Formula; Space group; Case; Functional; Remark; Charge-state transition level (+3/+2) referenced to the VBM [eV]; Charge-state transition level (+3/+2) under the CBM [eV]; Charge-state transition level (+2/+1) referenced to the VBM [eV]; Charge-state transition level (+2/+1) under the CBM [eV]
Ba2 Bi2 O7; Imma; vacant Bi site, site 4d at 0.25 0.25 0.75; r2SCAN with HSE06 band edges; further charges may be stable; 1.33; 0.10; 1.42; 0.01